DFT results

Crystal & Symmetry & Case & Method & Remark & Result \\
\hline
ZrN (zirconium mononitride) & #225 & vacancy-mediated migration of tin, on the N sublattice, in a pair with one N vacancy & r²SCAN & - & QTAIM charge of Sn in the ground-state configuration -1.36 e; μ(Sn) in the lowest-energy state 0.0 μB; ground-state relaxation volume 22.4 Å³; shortest Sn-Zr distance in the lowest-energy state 2.55 angstrom; shortest Sn-N distance in the lowest-energy state 3.27 angstrom \\
ZnO (zinc(II) oxide) & - & (Si$_\text{Zn}$ + Sn$_\text{Zn}$) complex, charge +2, atom: Sn with 4 O at 2.10 to 2.58 Å, part of the defect & r²SCAN & - & ground-state q$_{Bader}$(Sn) 1.47 e \\
Sn single atom + V_Se(top) in free-standing 1T-HfSe$_{2}$ monolayer & - & deposited from above, final relaxed position & r2SCAN+rVV10 & - & net Bader charge of Sn 0.25 e; shortest Sn–Se distance d$_{min}$ 2.86 angstrom; shortest Sn–Hf distance d$_{min}$ 3.27 angstrom \\
SiC & P63mc & Sn on Si's site at the triple Shockley stacking fault (5,3) on (0001), 4H polytype, Zhdanov numbers counted towards the Si face, charge 0 & r2SCAN (VASP) & - & QTAIM charge of Sn in the site adjacent to the fault plane 1.5 e; distance from Sn on the site closest to the fault plane to its nearest C neighbor 2.085 angstrom; off-center displacement of Sn at the site closest to the fault plane 0.00 angstrom; Bader charge of Sn far from the fault 1.5 e; d$_{min}$(Sn–C) far from the fault 2.087 angstrom; off-site shift Δr(Sn) at a site remote from the fault 0.00 angstrom \\
bare (110) face of RuAl & - & Sn atom (bonded to 4 N, and to 2 Al and 2 Ru of the surface) of intact adsorbed Sn(NMe2)4, 1.00 nm⁻² coverage & r2SCAN on r2SCAN+rVV10 geometries & partly dissociated, with a bond stretched by over 18%; at best metastable, as a reacted form is lower & Bader atomic charge q(Sn) in the electronic ground state 1.38 e; q$_{Bader}$(Sn) with the core hole (hole charge included) 1.40 e; adsorbate Bader electron gain in the core-hole state (overstates charge transfer) 0.94 \\
α-SnO & P4/nmm & interstitial H next to interstitial H, charge +2, atom: Sn with 3 O at 2.11 to 2.22 Å, 2.5 Å from the defect & r²SCAN & - & ground-state q$_{Bader}$(Sn) 1.26 e; defect-induced change in the Bader charge on tin -0.06 e \\
InGaZnO$_{4}$ (IGZO) & #10 & (Sn$_\text{Ga}$ + V$_\text{Ga}$) complex, Ga and Zn ordered in rows, charge -2, atom: Sn with 5 O at 1.95 to 2.07 Å, part of the defect & r²SCAN & - & ground-state q$_{Bader}$(Sn) 2.44 e \\
one Sn atom on a perfect, vacancy-free 1T-TiS$_{2}$ ML sheet (freestanding) & - & in its adsorbed configuration & r2SCAN+rVV10 & - & net Bader charge of Sn 1.11 e; shortest Sn–S distance d$_{min}$ 2.58 angstrom; shortest Sn–Ti distance d$_{min}$ 3.28 angstrom \\
GaSb (gallium antimonide) & #216 & Sn_Ga at the (110) APB, charge state +1 & r2SCAN (VASP) & - & QTAIM charge of Sn in the site adjacent to the fault plane 0.3 e; distance from Sn on the site closest to the fault plane to its nearest Ga neighbor 2.634 angstrom; off-center displacement of Sn at the site closest to the fault plane 0.02 angstrom; Bader charge of Sn far from the fault 0.4 e; d$_{min}$(Sn–Sb) far from the fault 2.813 angstrom; off-site shift Δr(Sn) at a site remote from the fault 0.01 angstrom \\
Sn dissolved interstitially in amorphous silicon nitride SiN:H with 20% H & - & defect charge +2, energetically preferred site of each cell, arithmetic mean over cells & r²SCAN & the glass is a bond-switching model; the guest binds to a flaw of the glass in some cells & net Bader charge of Sn 1.29 e; total magnetic moment 0 μB \\
GaN (gallium(III) nitride) & #186 & tin at a substitutional nitrogen site at the extrinsic stacking fault on the (0001) plane, charge state -1 & r²SCAN & - & QTAIM charge of Sn in the site adjacent to the fault plane -0.54 e; shortest interatomic distance from Sn at the site adjacent to the fault plane (closest site) 2.326 angstrom; Bader charge of Sn far from the fault -0.59 e; distance between Sn and its closest neighboring atom, far from the fault 2.331 angstrom \\
one Sn atom on free-standing monolayer 1H-WS2 with two neighbouring empty S columns & - & where it lands & r2SCAN+rVV10 & - & net Bader charge of Sn 0.52 e; atomic moment of tin by Hirshfeld analysis 0.00 μB; total magnetic moment 0 μB; shortest Sn–W distance d$_{min}$ 2.86 angstrom \\
AlN (aluminum nitride) & #186 & Sn_N at the (11$\bar{2}$0) prismatic stacking fault, 1/2[1$\bar{1}$01] shift, net charge -1 in units of the elementary charge & r²SCAN & - & QTAIM charge of Sn in the site adjacent to the fault plane -2.64 e; shortest interatomic distance from Sn at the site adjacent to the fault plane (closest site) 2.34 angstrom; Bader charge of Sn far from the fault -2.70 e; distance between Sn and its closest neighboring atom, far from the fault 2.331 angstrom \\
cassiterite (stannic oxide) & - & (Ga$_\text{Sn}$ + V$_\text{O}$) complex, charge +1, atom: Sn with 5 O at 1.97 to 2.04 Å, 2.3 Å from the defect & r²SCAN & - & ground-state q$_{Bader}$(Sn) 2.49 e; defect-induced change in the Bader charge on tin -0.09 e \\
Ge (germanium) & #194 & Sn_Ge at the (0001) I3 (T2) stacking fault, charge state 0 & r2SCAN (VASP) & - & QTAIM charge of Sn in the site adjacent to the fault plane 0.3 e; distance from Sn on the site closest to the fault plane to its nearest Ge neighbor 2.586 angstrom; off-center displacement of Sn at the site closest to the fault plane 0.01 angstrom; Bader charge of Sn far from the fault 0.3 e; d$_{min}$(Sn–Ge) far from the fault 2.589 angstrom; off-site shift Δr(Sn) at a site remote from the fault 0.01 angstrom \\
hydroxylated monoclinic HfO2(001), with 7.6 bridging OH per nm² & - & Sn atom (in C6H18N3Sn; bonded to 3 N, and to 3 O of the surface) of the adsorbed product of the step O-H* + Sn(NMe2)4 → O-Sn(NMe2)3* + HNMe2, coverage 0.95 per nm² & r2SCAN on r2SCAN+rVV10 geometries & the product may have lower forms & Bader atomic charge q(Sn) in the electronic ground state 2.31 e; q$_{Bader}$(Sn) with the core hole (hole charge included) 2.55 e; adsorbate Bader electron gain in the core-hole state (overstates charge transfer) 0.28 \\
NiAl (nickel monoaluminide) & #221 & Sn$_\text{Al}$ center & r²SCAN & - & Sn Bader charge 0.06 e; local magnetic moment on Sn 0.0 μB; Ω$_{rel}$ 7.5 Å³; closest Sn-Ni contact 2.56 angstrom; closest Sn-Al contact 2.91 angstrom \\
Ag (elemental silver) & #225 & substitutional Sn on the Ag site at the maximum of the generalized stacking fault energy (GSFE) curve for 1/6[11$\bar{2}$] slip on the (111) plane & r²SCAN & - & QTAIM charge of Sn in the site adjacent to the fault plane 0.30 e; shortest interatomic distance from Sn at the site adjacent to the fault plane (closest site) 2.875 angstrom; Bader charge of Sn far from the fault 0.30 e; distance between Sn and its closest neighboring atom, far from the fault 2.933 angstrom; defect relaxation volume away from the fault, in the bulk-like region 5.8 Å³ \\
α-cristobalite SiO$_{2}$(101) surface with 4.9 Si-CH$_{3}$ groups per nm² & - & Sn atom (in C4H12N2Sn, which has no bond to the surface; bonded to 2 N) of reacted Sn(NMe2)4 (split into C7H21N3Sn (with CH3 from the slab, with no bond to the surface) and C2H6N (on Si)), 0.61 nm⁻² coverage & r2SCAN on r2SCAN+rVV10 geometries & other products may be lower & Bader atomic charge q(Sn) in the electronic ground state 1.14 e; q$_{Bader}$(Sn) with the core hole (hole charge included) 1.50 e; adsorbate Bader electron gain in the core-hole state (overstates charge transfer) 0.12 \\
gaseous (tert-butyl)tris(dimethylamido)tin (Sn(tBu)(NMe2)3) & - & Sn atom (bonded to 3 N and C), isolated molecule & r2SCAN on r2SCAN+rVV10 geometries & - & Bader atomic charge q(Sn) in the electronic ground state 1.92 e; q$_{Bader}$(Sn) with the core hole (hole charge included) 2.08 e \\
interstitially incorporated Sn in amorphous TaC & - & inserted into the largest voids, then relaxed, average over sites & r²SCAN & a learned potential made the glass & Bader charge of Sn at its equilibrium site 0.17 e; atomic volume of Sn at its relaxed site from Bader analysis 19.7 Å³; magnetic moment of Sn at rest (not at a saddle point) 0.0 μB; equilibrium distance between Sn and the closest atom 2.38 angstrom \\
bare Cu(111) & - & Sn atom (in Br2Sn; bonded to 2 Br, and to 3 Cu of the surface) of reacted SnBr4 (split into Br2Sn (on Cu) and 2 × Br (on Cu)), coverage 1.14 per nm² & r2SCAN on r2SCAN+rVV10 geometries & other products may be lower & Bader atomic charge q(Sn) in the electronic ground state 0.76 e; q$_{Bader}$(Sn) with the core hole (hole charge included) 0.56 e; adsorbate Bader electron gain in the core-hole state (overstates charge transfer) 1.12 \\
an extra Sn atom in amorphous Si3N4 & - & charge 0, mean over cells & r²SCAN & a learned potential made the glass; an electronic state is unsure & Bader charge of Sn at the migration saddle point 0.95 e; saddle-point net spin moment for migration 0 μB; first-neighbor distance of Sn at the saddle point for migration 2.10 angstrom; strain energy of the amorphous host at the migration saddle point 6.44 eV \\